ReTeS (No. 216) by HSE06 -> calculated E_gap 0.61 eV
CdGa3SiP5 (C2221) by r2SCAN -> calculated E_gap 1.71 eV
NaBi4Mg2O4F9 (No. 9) by G0W0 with spin-orbit coupling -> calculated E_gap 4.69 eV
Pb2FeTaO6 (No. 107) by HSE06 -> calculated E_gap 2.97 eV